With DFT (r2SCAN), we obtain for LiMgHf (P4/nmm, No. 129) a spin polarisation of the current, negative for the minority spin of 0.00 %, a lowest plasma frequency of any direction of 2.58 eV, a highest plasma frequency of any direction of 3.99 eV, a resistivity times mean free path of 22.1 10⁻¹⁶ Ω m², a resistivity times mean free path, along the best axis of 17.9 10⁻¹⁶ Ω m² and a resistivity times mean free path, along the worst axis of 41.7 10⁻¹⁶ Ω m².
Calculations on LiGe (Cmcm, No. 63) with DFT (r2SCAN) yield a spin polarisation of the current, negative for the minority spin of 0.00 %, a lowest plasma frequency of any direction of 3.57 eV, a highest plasma frequency of any direction of 9.36 eV, a resistivity times mean free path of 14.5 10⁻¹⁶ Ω m², a resistivity times mean free path, along the best axis of 7.5 10⁻¹⁶ Ω m² and a resistivity times mean free path, along the worst axis of 30.9 10⁻¹⁶ Ω m².
Calculations on Hf4CN3 (P4/mmm) with DFT (r2SCAN) yield a spin polarisation of the current, negative for the minority spin of 0.00 %, a lowest plasma frequency of any direction of 6.57 eV, a highest plasma frequency of any direction of 7.59 eV, a resistivity times mean free path of 9.2 10⁻¹⁶ Ω m², a resistivity times mean free path, along the best axis of 8.6 10⁻¹⁶ Ω m² and a resistivity times mean free path, along the worst axis of 10.8 10⁻¹⁶ Ω m².
Calculations on CuHg (Pm-3m, No. 221) with r2SCAN+rVV10 yield a spin polarisation of the current, negative for the minority spin of 0.00 %, a root-mean-square Fermi velocity of 14.59 10⁵ m/s, a lowest plasma frequency of any direction of 9.30 eV, a resistivity times mean free path of 8.4 10⁻¹⁶ Ω m², a resistivity times mean free path, along the best axis of 8.4 10⁻¹⁶ Ω m² and a resistivity times mean free path, along the worst axis of 8.4 10⁻¹⁶ Ω m².